r2SCAN molecular dynamics predicts that one impact of a neutral 15 eV Ar atom on clean (100) surface of silicon with buckled dimers in a p(2×2) arrangement (incident along the normal, on a line that passes 1.79 Å from Si at the top and 0.84 Å from Si 1.4 Å below the top, slab at 0 K) (remark: one trajectory, not a mean) has a kinetic energy of the atoms that stay (at the run's end, after 297 fs) of 4.97 eV, a gain in potential energy (at the run's end, after 297 fs) of 5.13 eV and an energy carried off by the damping that stands for the surrounding solid (at the run's end, after 297 fs) of 2.07 eV. r2SCAN molecular dynamics predicts that one impact of a neutral 15 eV He atom on adsorbate-free W(100) (incident along the normal, on a line that passes 1.41 Å from W at the top and 1.74 Å from W at the top, slab at 0 K) (remark: one trajectory, not a mean) has a kinetic energy of the atoms that stay (at the run's end, after 103 fs) of 0.94 eV, a gain in potential energy (at the run's end, after 103 fs) of 0.93 eV and an energy carried off by the damping that stands for the surrounding solid (at the run's end, after 103 fs) of 0.06 eV. r2SCAN molecular dynamics predicts that one impact of a neutral 15 eV Ar atom on fluorinated (-111) facet of m-HfO2 carrying 18.3 F per nm² (incident along the normal, aimed at a point 0.1 Å from the highest Hf atom, on a line that passes 0.54 Å from F 1.8 Å above the top and 0.10 Å from Hf at the top, slab at 0 K) (remark: the total energy wasn't well conserved; one trajectory, not a mean) has a kinetic energy of the atoms that stay (at the run's end, after 324 fs) of 4.06 eV, a gain in potential energy (at the run's end, after 324 fs) of 5.30 eV and an energy carried off by the damping that stands for the surrounding solid (at the run's end, after 324 fs) of 4.02 eV. r2SCAN molecular dynamics gives one impact of a neutral 15 eV Ar atom on amorphous SiO2 with a free OH surface concentration of 1.4 × 10¹⁴ cm⁻² (incident along the normal, aimed at a point 0.1 Å from the middle of the widest gap between the top atoms, on a line that passes 0.78 Å from O 3.4 Å below the top and 1.48 Å from Si 3.7 Å below the top, slab at 0 K) (remark: the total energy wasn't well conserved; one trajectory, not a mean; a learned potential made the glass) a kinetic energy of the atoms that stay (at the run's end, after 312 fs) of 4.47 eV, a gain in potential energy (at the run's end, after 312 fs) of 4.32 eV and an energy carried off by the damping that stands for the surrounding solid (at the run's end, after 312 fs) of 4.72 eV. r2SCAN molecular dynamics gives one impact of a neutral 4 eV Xe atom on adsorbate-free Pt(111) (approach at 45° from perpendicular, extrapolated incoming path passing two first-layer Pt atoms at 1.40 and 1.12 Å, target temperature 0 K) (remark: one trajectory, not a mean) a kinetic energy of the atoms that stay (at the run's end, after 509 fs) of 0.48 eV, a gain in potential energy (at the run's end, after 509 fs) of 0.66 eV and an energy carried off by the damping that stands for the surrounding solid (at the run's end, after 509 fs) of 0.45 eV.